Computed values

| formula | theory | remark | Pt-H distance (new bond in the first product) [Å] | Pt-H Mayer bond order (new bond in the first product) | Hirshfeld charge on the Pt in the first product [e] |
|---|---|---|---|---|---|
| the gas-phase ligand exchange PtH2F4 + SiH4 → PtH3F3 + SiH3F | ωB97X-D3(BJ) | a species has a lower, rearranged form | 1.55 | 0.85 | 0.66 |